Crystal; Symmetry; System; Method; Remark; Result
AlB2N3; Cm, monoclinic; uniaxially strained by -3% along [100]; r2SCAN+rVV10; -; "E_strained − E_unstrained 6.881 meV/atom; σ (uniaxial, tension positive) -8.253 GPa"
Hg2MgSe2Te; I-4m2, tetragonal; -; PBEsol; -; ω_max(Γ) of the simulation cell 272.1 cm^-1
BaCaAu2Zn2; P-3m1, trigonal; -; HSE06; -; bulk modulus B 43 GPa
Cu2ZnHfSe4; I-42m; -; MACE-MPA-0 (machine-learned potential); -; "elastic constant C44 16.16 GPa; νH 0.385; vL (polycrystal) 3.617 km s⁻¹; aggregate shear-wave velocity VS 1.565 km s⁻¹; θD from the mean sound velocity 183.3 K"
Ag2Sn3; P-3m1; -; rev-vdW-DF2; -; "density of states within about 0.2 eV of the Fermi energy 0.458 states/eV per atom; elastic constant C11 46.15 GPa; elastic constant C12 54.53 GPa; elastic constant C13 46.30 GPa; elastic constant C33 53.94 GPa; elastic constant C44 2.44 GPa"
Ba2Ir2RhAuB4; C222, orthorhombic; -; HSE06; -; atomic volume 17.7 Å3/atom
CdAlPSe; R3m, rhombohedral; -; BEEF-vdW; -; electron effective mass 0.13 mₑ
Ba2IrO4; I4/mmm; -; r²SCAN; -; atomic volume 15.3 Å3/atom
SrCaRhGa; R3m, rhombohedral; -; PBEsol; -; "lowest zone-center optical phonon frequency (negative if imaginary) 80.80 cm^-1; e-ph resistivity at room temperature (I ∥ ab) 25.03 μΩ-cm; c-axis resistivity due to electron-phonon scattering at room temperature 41.88 μΩ-cm; e-ph coupling constant 0.379; electronic MFP λe (T = 300 K) 6.569 nm"
WMoSi2; P4mm, tetragonal; -; AM05; -; atomic volume 13.8 Å3/atom
TaV5Sn6; Immm, orthorhombic; -; r²SCAN; -; average distance between Ta and its 10 nearest neighbours 2.802 Å
Mg2Pd; P-3m1; -; PBEsol; -; E_f -0.47 eV/atom
ScRh2Ni; P4/mmm; -; PBEsol; -; θD from the mean sound velocity 427.4 K
Cd4MgSe4Te; Imm2, orthorhombic; -; r²SCAN; -; "crystal density 5.141 g/cm^3; mean distance to the closest neighbouring atom 2.658 Å; a-axis length 4.386 Å; b 4.388 Å; lattice parameter c 30.80 Å; average Cd-site bond length (4 nearest neighbors) 2.681 Å"
TiTa2W; P4/mmm, tetragonal; -; r²SCAN; -; lowest zone-center optical phonon frequency (negative if imaginary) 89.97 cm^-1
SeO2; P212121, orthorhombic; -; r²SCAN; -; bulk modulus B 20 GPa
TaNb3Ni4Ga4; P-43m, cubic; -; HSE06; -; atomic volume 15.4 Å3/atom
Y3AsSe2; C2/m, monoclinic; -; HSE12s; -; density of states within about 0.4 eV of the Fermi energy 0.362 states/eV per atom
F; Fmmm, orthorhombic; -; LDA; without LO-TO splitting; ω_max(Γ) 914 cm^-1
cubic diamond (C); -; [001]–[110] shear strain: +2.25%; r²SCAN; -; "E_strained − E_unstrained 5.230 meV/atom; shear component of the stress tensor 13.20 GPa"
Mg2ZrGeN4; Pmn21, orthorhombic; -; PBEsol; -; electron effective mass 0.93 mₑ
AlAsSiSe; P3m1; -1% uniaxial strain along [11-20]; LDA; -; atomic volume 23.0 Å3/atom
C2SiGe3; Cm; -; PET-OMAD-S (machine-learned potential); -; E_f 0.40 eV/atom
ZnTl2; I4/mcm, tetragonal; -; HSE06; -; lowest zone-center optical phonon frequency (negative if imaginary) 36.43 cm^-1
SnSi3CGe3; Pm, monoclinic; -; r²SCAN; -; "crystal density 4.462 g/cm^3; mean distance to the closest neighbouring atom 2.208 Å; a-axis length 6.669 Å; b 3.818 Å; lattice parameter c 6.720 Å; angle β between the conventional lattice vectors a and c 109.7 degrees"
K2CdSnS4; C2, monoclinic; -; SevenNet-l3i5 (machine-learned potential); without LO-TO splitting; ω_max(Γ) 323 cm^-1
LiO8; Cm, monoclinic; -; r²SCAN; -; "a-axis length 7.933 Å; b 5.932 Å; lattice parameter c 4.941 Å; crystal density 2.414 g/cm^3; mean distance to the closest neighbouring atom 1.315 Å; angle β between the conventional lattice vectors a and c 127.0 degrees"
GaAl4P2As3; I-4m2, tetragonal; uniaxially strained by +1.5% along [110]; r²SCAN; -; "lowest zone-center optical phonon frequency (negative if imaginary) 78.55 cm^-1; ⟨ε∞⟩ 8.308; polarization-averaged long-wavelength refractive index 2.882"
TeSe2; P41212, tetragonal; -; r²SCAN; without LO-TO splitting; ω_max(Γ) 206 cm^-1
Sr2Ca2Bi2S; I4/mmm, tetragonal; -; PBEsol; -; θD from the mean sound velocity 229.0 K
Mn4Pd4BiSb3; P-43m, cubic; -; HSE06; doubtful; density of states within about 0.4 eV of the Fermi energy 0.296 states/eV per atom
SnHgTeSe; Cm, monoclinic; -; PBEsol; -; electron effective mass 0.25 mₑ